First-principles data

Bi2MoO6 in Pca21 | r2SCAN | highest polar longitudinal frequency: 947 cm-1
GaHfSbO6 in P42nm | r2SCAN | highest polar longitudinal frequency: 798 cm-1
C5H11MnNO6 in Cc | r2SCAN+U+rVV10 and HSE06 | highest polar longitudinal frequency: 3168 cm-1
CsSbO(OH)4 in P-1 | r2SCAN | highest polar longitudinal frequency: 3700 cm-1
Ba2InF7 in P21/c | r2SCAN | highest polar longitudinal frequency: 457 cm-1
sodium osmium hydride Na3OsH7 in P42/mnm | r2SCAN | highest polar longitudinal frequency: 2187 cm-1
CaMn(BO3)2 in R-3 | r2SCAN+U and HSE06 | highest polar longitudinal frequency: 1384 cm-1
Ag2AlBS4 in I-4 | r2SCAN | highest polar longitudinal frequency: 635 cm-1